Computed values

We ran RPBE on substitutional Cl on a Sc site at the metastable Al₃Sc(111)/N-terminated wurtzite AlN(0001̄) coincidence interface (solute coverage 1 atom per 1.16 nm², 4:13 coincidence cell, 13.9° rotation, AlN strained 3.2% and 3.2%) (remark: the same calculation in r2SCAN missed its lab check; an idealized interface, with no sites tried inside the AlN; the clean interface may be only metastable; the conductor would break within itself first; the fracture surfaces are metastable; includes a transfer of charge that parted faces wouldn't have) and found that its Rice-Wang change in the work of separation per solute atom (negative if embrittling) (solute on the AlN fracture surface) is -0.51 eV. When Nb at the Cu(111)/TiN(111) coincidence interface with Ti-terminated TiN (solute coverage 1 atom per 0.66 nm², 4:3 coincidence cell, 30° rotation, TiN strained -2.4% and -2.4%) is calculated with PBEsol (remark: the same calculation in r2SCAN missed its lab check; an idealized interface, with no sites tried inside the TiN; the conductor would break within itself first), the Rice-Wang change in the work of separation per solute atom (negative if embrittling) (solute on the Cu fracture surface) is 0.51 eV. We ran r2SCAN+rVV10 on Mn at the Ru(0001)/bilayer graphene coincidence interface (0.82 nm² per solute atom, 13:16 coincidence of surface unit cells, 13.9° in-plane rotation, strain in graphene of -1% and -1%) (remark: the same calculation in r2SCAN missed its lab check; an idealized interface, with no sites tried inside the graphene) and found that its Rice-Wang change in the work of separation per solute atom (negative if embrittling) (solute on the Ru fracture surface) is 0.00 eV and its change in the work of separation per area (solute on the Ru fracture surface) is 0.00 J/m². We ran r²SCAN on Co_Al substitutional defect at the coincidence-site interface of NiAl(110) and Ta-terminated WC-structured TaN(0001) (solute coverage 1 atom per 1.51 nm², 13:20 coincidence cell, 16.1° rotation, TaN strained 1.5% and -0.6%) (remark: this method missed its lab check; an idealized interface, with no sites tried inside the TaN; the host has moments that may be an artifact; its electronic state is unsure; the conductor would break within itself first) and found that its Rice-Wang change in the work of separation per solute atom (negative if embrittling) (solute on the NiAl fracture surface) is 0.82 eV and its change in the work of separation per area (solute on the NiAl fracture surface) is 0.09 J/m². We ran RPBE on Co impurity at the Ru(0001)/Ti(0001) CSL interface (1.01 nm² of interface per solute atom, supercell with 16:13 surface cells, rotation angle 13.9°, in-plane strains in Ti of 2.2% and 2.2%) (remark: the same calculation in r2SCAN missed its lab check; an idealized interface, with no sites tried inside the Ti; the conductor would break within itself first) and found that its Rice-Wang change in the work of separation per solute atom (negative if embrittling) (solute on the Ti fracture surface) is 0.05 eV. We ran rev-vdW-DF2 on interstitial N at the coincidence interface of Si-terminated CoSi2(111) with two sheets of graphene (1.10 nm² per solute atom, 3:7 coincidence of surface unit cells, 10.9° in-plane rotation, strain in graphene of 0.1% and 0.1%) (remark: the same calculation in r2SCAN missed its lab check; an idealized interface, with no sites tried inside the graphene) and found that its Rice-Wang change in the work of separation per solute atom (negative if embrittling) (solute on the CoSi2 fracture surface) is -0.01 eV. We ran r²SCAN on Ti substituted for Co in the [11̄0]-tilt Σ9 (221) symmetric grain boundary of fluorite CoSi₂ (1 solute atom per 1.27 nm²) (remark: not checked against measurements; the fracture surfaces are metastable) and found that its Rice-Wang change in the work of separation per solute atom (negative if embrittling) (solute at its most stable site on either fracture surface) is 0.41 eV, its change in the work of separation per area (solute at its most stable site on either fracture surface) is 0.05 J/m² and its free-surface segregation energy from its most stable form, off the lattice sites beside an empty Co site, in bulk CoSi2 (negative if bound) (solute at its most stable site on either fracture surface) is -1.63 eV. When the Mg atom at the [12̄10]-axis symmetric tilt grain boundary on the (202̄1) plane of hcp Ru (1 solute atom per 0.72 nm²) is calculated with RPBE (remark: only its sign in r2SCAN was checked against measurements), the Rice-Wang change in the work of separation per solute atom (negative if embrittling) (solute left where the cleavage finds it) is -0.81 eV. We ran PBEsol on Mo substituting for Ni at the coincidence interface of NiAl(110) with bcc Ta(110) (0.70 nm² of interface per solute atom, supercell with 2:3 surface cells, rotation angle 0°, in-plane strains in Ta of 0.1% and 0.1%) (remark: the same calculation in r2SCAN missed its lab check; an idealized interface, with no sites tried inside the Ta; the conductor would break within itself first) and found that its Rice-Wang change in the work of separation per solute atom (negative if embrittling) (solute on the NiAl fracture surface) is 0.70 eV. We ran PBEsol on ruthenium at the Σ7 (321)[1̄11] symmetric tilt grain boundary in fcc copper (1 solute atom per 0.96 nm²) (remark: only its sign in r2SCAN was checked against measurements) and found that its Rice-Wang change in the work of separation per solute atom (negative if embrittling) (solute left where the cleavage finds it) is 0.55 eV. We ran RPBE on F at the Σ17 (530)[001] symmetric tilt grain boundary in bcc W (one solute atom per 0.88 nm²) (remark: only its sign in r2SCAN was checked against measurements; a lower, rearranged form isn't counted) and found that its Rice-Wang change in the work of separation per solute atom (negative if embrittling) (solute left where the cleavage finds it) is -3.14 eV. When the Σ5 (310)[001] symmetric tilt coincidence-site-lattice boundary in CsCl-type RhAl with Mg occupying the Al site (1 solute atom per 0.84 nm²) is calculated with r²SCAN (remark: not checked against measurements), the Rice-Wang change in the work of separation per solute atom (negative if embrittling) (solute left where the cleavage finds it) is 0.05 eV, the change in the work of separation per area (solute left where the cleavage finds it) is 0.01 J/m² and the free-surface segregation energy from a substitutional site in bulk RhAl (negative if bound) (solute left where the cleavage finds it) is -0.02 eV. When B replacing Si at the CoSi₂(111)/Ta(110) coincidence interface (Si-terminated CoSi₂, bcc Ta) (1.22 nm² of interface per solute atom, supercell with 5:8 surface cells, rotation angle 24.7°, in-plane strains in Ta of 0.5% and -1.5%) is calculated with RPBE (remark: the same calculation in r2SCAN missed its lab check; an idealized interface, with no sites tried inside the Ta; the conductor would break within itself first), the Rice-Wang change in the work of separation per solute atom (negative if embrittling) (solute on the CoSi2 fracture surface) is 0.56 eV. When Ta substituting for Si at the coincidence interface of Si-terminated CoSi2(111) with N-terminated WC-type TaN(0001) (one solute atom per 0.86 nm², matched at 7:12 surface cells, rotated by 10.9°, TaN strained by -2.2% and -2.2%) is calculated with r²SCAN (remark: this method missed its lab check; an idealized interface, with no sites tried inside the TaN; a lower structure may exist; the clean interface may be only metastable; the conductor would break within itself first; the fracture surfaces are metastable), the Rice-Wang change in the work of separation per solute atom (negative if embrittling) (solute on the TaN fracture surface) is -0.14 eV and the change in the work of separation per area (solute on the TaN fracture surface) is -0.03 J/m². When the Σ5 (310)[001] symmetric tilt coincidence-site-lattice boundary in CsCl-type IrAl with Mo occupying the Ir site (1 solute atom per 0.85 nm²) is calculated with r²SCAN (remark: not checked against measurements), the Rice-Wang change in the work of separation per solute atom (negative if embrittling) (solute at its most stable site on either fracture surface) is 0.61 eV, the change in the work of separation per area (solute at its most stable site on either fracture surface) is 0.11 J/m² and the free-surface segregation energy from a substitutional site in bulk IrAl (negative if bound) (solute at its most stable site on either fracture surface) is 0.58 eV. We ran PBEsol on Ni_W substitutional defect at the coincidence-site interface of tetragonal-phase WSi₂(110) and Ti-terminated TiN(111) (solute coverage 1 atom per 0.71 nm², 4:9 coincidence cell, 0.2° rotation, TiN strained 1.2% and 0.4%) (remark: the same calculation in r2SCAN missed its lab check; an idealized interface, with no sites tried inside the TiN; the conductor would break within itself first) and found that its Rice-Wang change in the work of separation per solute atom (negative if embrittling) (solute on the WSi2 fracture surface) is -0.67 eV. When W_Ni at the CSL interface between NiAl(110) and wurtzite AlN(0001̄) with N termination of the AlN (solute coverage 1 atom per 0.93 nm², 8:11 coincidence cell, 12.4° rotation, AlN strained 3.7% and -2.7%) is calculated with r²SCAN (remark: this method missed its lab check; an idealized interface, with no sites tried inside the AlN; the conductor would break within itself first), the Rice-Wang change in the work of separation per solute atom (negative if embrittling) (solute on the NiAl fracture surface) is -0.49 eV and the change in the work of separation per area (solute on the NiAl fracture surface) is -0.08 J/m². When Cl at the coincidence interface of Ru(0001) with Ta-terminated WC-type TaN(0001) (one solute atom per 1.01 nm², matched at 16:13 surface cells, rotated by 13.9°, TaN strained by 2.2% and 2.2%) is calculated with r²SCAN (remark: this method missed its lab check; an idealized interface, with no sites tried inside the TaN; the host has moments that may be an artifact; the conductor would break within itself first), the Rice-Wang change in the work of separation per solute atom (negative if embrittling) (solute on the Ru fracture surface) is -5.03 eV and the change in the work of separation per area (solute on the Ru fracture surface) is -0.80 J/m². We ran RPBE on Ru_Si substitutional defect at the coincidence-site interface of tetragonal-phase MoSi₂(110) and Ti-terminated TiN(111) (solute coverage 1 atom per 0.71 nm², 4:9 coincidence cell, 0.1° rotation, TiN strained 0.9% and 0.6%) (remark: the same calculation in r2SCAN missed its lab check; an idealized interface, with no sites tried inside the TiN; the conductor would break within itself first) and found that its Rice-Wang change in the work of separation per solute atom (negative if embrittling) (solute on the MoSi2 fracture surface) is -0.71 eV. When substitutional Sb at a Si site of the coincidence interface joining Si-terminated NiSi₂(111) to N-terminated TiN(111) (solute coverage 1 atom per 0.88 nm², 7:12 coincidence cell, 10.9° rotation, TiN strained -2.8% and -2.8%) is calculated with r²SCAN (remark: this method missed its lab check; an idealized interface, with no sites tried inside the TiN; the fracture surfaces are metastable; the conductor would break within itself first), the Rice-Wang change in the work of separation per solute atom (negative if embrittling) (solute on the TiN fracture surface) is -1.96 eV and the change in the work of separation per area (solute on the TiN fracture surface) is -0.36 J/m². When Cr at the coincidence interface of Cu(111) with bcc Ta(110) (0.78 nm² of interface per solute atom, supercell with 14:10 surface cells, rotation angle 10.2°, in-plane strains in Ta of 3.1% and -2.7%) is calculated with RPBE (remark: the same calculation in r2SCAN missed its lab check; an idealized interface, with no sites tried inside the Ta; the conductor would break within itself first), the Rice-Wang change in the work of separation per solute atom (negative if embrittling) (solute on the Ta fracture surface) is 0.31 eV. When Ar at the coincidence-type interphase boundary between (111)-oriented Cu and (0001)-oriented, Ta-terminated trigonal Ta₂N (solute coverage 1 atom per 0.72 nm², 13:9 coincidence cell, 13.9° rotation, Ta₂N strained -1.2% and -1.2%) is calculated with r²SCAN (remark: this method missed its lab check; an idealized interface, with no sites tried inside the Ta2N; the conductor would break within itself first), the Rice-Wang change in the work of separation per solute atom (negative if embrittling) (solute on the Cu fracture surface) is -5.69 eV and the change in the work of separation per area (solute on the Cu fracture surface) is -1.27 J/m². When the C54 TiSi₂(001)/bilayer-graphene coincidence interface with P at a substitutional Ti site (coverage one atom per 0.59 nm², 1:4 matching of surface cells, rotation 0.1°, graphene strain -2.8% and -3.4%, lattice setting a ≤ b ≤ c) is calculated with r2SCAN+rVV10 (remark: the same calculation in r2SCAN missed its lab check; an idealized interface, with no sites tried inside the graphene; may depend strongly on the coverage; the fracture surfaces are metastable), the Rice-Wang change in the work of separation per solute atom (negative if embrittling) (solute on the TiSi2 fracture surface) is -0.64 eV and the change in the work of separation per area (solute on the TiSi2 fracture surface) is -0.17 J/m². We ran PBEsol on Mo at the coincidence interface of Ir(111) with Ta-terminated WC-type TaN(0001) (one solute atom per 1.02 nm², matched at 16:13 surface cells, rotated by 13.9°, TaN strained by 2.7% and 2.7%) (remark: the same calculation in r2SCAN missed its lab check; an idealized interface, with no sites tried inside the TaN; the conductor would break within itself first) and found that its Rice-Wang change in the work of separation per solute atom (negative if embrittling) (solute on the TaN fracture surface) is 2.09 eV. When Ru on an interfacial Si site (coincidence interface, Si-terminated CoSi₂(111) / Ti(0001)) (0.86 nm² of interface per solute atom, supercell with 7:12 surface cells, rotation angle 10.9°, in-plane strains in Ti of -2.2% and -2.2%) is calculated with PBEsol (remark: the same calculation in r2SCAN missed its lab check; an idealized interface, with no sites tried inside the Ti; the partner has distorted; a lower, rearranged form isn't counted; the interface was relaxed in a higher electronic state; the conductor would break within itself first), the Rice-Wang change in the work of separation per solute atom (negative if embrittling) (solute on the Ti fracture surface) is 0.37 eV. We ran r²SCAN on Ru substituting for Al at the coincidence interface of Al3Sc(111) with Ru(0001) (0.87 nm² of interface per solute atom, supercell with 3:13 surface cells, rotation angle 16.1°, in-plane strains in Ru of 2.7% and 2.7%) (remark: this method missed its lab check; an idealized interface, with no sites tried inside the Ru; the conductor would break within itself first) and found that its Rice-Wang change in the work of separation per solute atom (negative if embrittling) (solute on the Al3Sc fracture surface) is 0.38 eV and its change in the work of separation per area (solute on the Al3Sc fracture surface) is 0.07 J/m². When Al substituting for Si at the Σ3 (111)[1-10] symmetric tilt grain boundary in fluorite NiSi2 (one solute atom per 0.88 nm²) is calculated with r²SCAN (remark: not checked against measurements), the Rice-Wang change in the work of separation per solute atom (negative if embrittling) (solute at its most stable site on either fracture surface) is -0.58 eV, the change in the work of separation per area (solute at its most stable site on either fracture surface) is -0.11 J/m² and the free-surface segregation energy from a substitutional site in bulk NiSi2 (negative if bound) (solute at its most stable site on either fracture surface) is -0.01 eV. We ran RPBE on Ta at the coincidence-site interface formed by joining Cu(111) to Ti(0001) (0.66 nm² of interface per solute atom, supercell with 4:3 surface cells, rotation angle 30°, in-plane strains in Ti of -0.6% and -0.6%) (remark: the same calculation in r2SCAN missed its lab check; an idealized interface, with no sites tried inside the Ti; the conductor would break within itself first) and found that its Rice-Wang change in the work of separation per solute atom (negative if embrittling) (solute on the Ti fracture surface) is 1.43 eV. When the Σ5 (310)[001] symmetric tilt CSL boundary in L1₂ Al₃Sc with Sc substituted by Ni (1 solute atom per 1.06 nm²) is calculated with PBEsol (remark: not checked against measurements), the Rice-Wang change in the work of separation per solute atom (negative if embrittling) (solute at its most stable site on either fracture surface) is -0.29 eV. When P substituting for Ti at the coincidence interface of C54 TiSi2(001) with Ru(0001) (one solute atom per 0.79 nm², matched at 1:3 surface cells, rotated by 29.9°, Ru strained by 2% and 1.4%, with a the shortest axis and c the longest) is calculated with r²SCAN (remark: this method missed its lab check; an idealized interface, with no sites tried inside the Ru; the conductor would break within itself first), the Rice-Wang change in the work of separation per solute atom (negative if embrittling) (solute on the TiSi2 fracture surface) is -1.82 eV and the change in the work of separation per area (solute on the TiSi2 fracture surface) is -0.37 J/m². We ran PBEsol on Cu-for-Al substitution at the CSL interface of RuAl(110) and 3C-SiC(111) (Si-terminated) (solute coverage 1 atom per 1.64 nm², 13:20 coincidence cell, 16.1° rotation, SiC strained 0.8% and -1.3%) (remark: the same calculation in r2SCAN missed its lab check; an idealized interface, with no sites tried inside the SiC; includes a transfer of charge that parted faces wouldn't have) and found that its Rice-Wang change in the work of separation per solute atom (negative if embrittling) (solute on the SiC fracture surface) is 2.11 eV. We ran RPBE on iridium segregated at the Mo(001)∥TiN(001) coincidence interface (solute coverage 1 atom per 0.79 nm², 8:9 coincidence cell, 45° rotation, TiN strained -0.7% and -0.7%) (remark: the same calculation in r2SCAN missed its lab check; an idealized interface, with no sites tried inside the TiN) and found that its Rice-Wang change in the work of separation per solute atom (negative if embrittling) (solute on the TiN fracture surface) is 4.69 eV.